Computed values

Task: estimate the r2SCAN meta-GGA result for TlCuO2 in R-3m.
Answer: formation energy -0.66 eV/atom

Task: estimate the SCAN result for Mg2BePCl3 in P-3m1.
Answer: formation energy -1.61 eV/atom

Q: What does r2SCAN meta-GGA give for GdPaHf6O16 in P1, #1?
A: The formation energy is -3.79 eV/atom.

Task: estimate the r2SCAN meta-GGA result for NaAlSi in P4/nmm, #129.
Answer: formation energy -0.15 eV/atom

Q: What does r2SCAN meta-GGA give for Cr4AlB5 in Amm2, #38?
A: The formation energy is -0.39 eV/atom.

Task: estimate the r2SCAN meta-GGA result for Lu3Ti2Pt3 in P63/mcm, #193 (nonmagnetic calculation).
Answer: formation energy -1.02 eV/atom

Q: What does r2SCAN meta-GGA give for CsGaTeS in Cc?
A: The formation energy is -1.05 eV/atom.

Task: estimate the r2SCAN meta-GGA result for Li4CaW3O12 in P2/c.
Answer: formation energy -2.53 eV/atom